Simulation summary

Task: estimate the LDA result for 1T-HfS2 (+2% equibiaxial strain in (0001), other strain components zero).
Answer: strain energy 8.292 meV atom⁻¹ and mean in-plane normal stress in the tension-positive convention 3.335 GPa

Task: estimate the PBE+D3 result for AlBNP (P-6m2) (+1.5% biaxial strain in the (0001) plane, other dimensions held).
Answer: strain energy 11.26 meV atom⁻¹ and mean in-plane normal stress in the tension-positive convention 7.878 GPa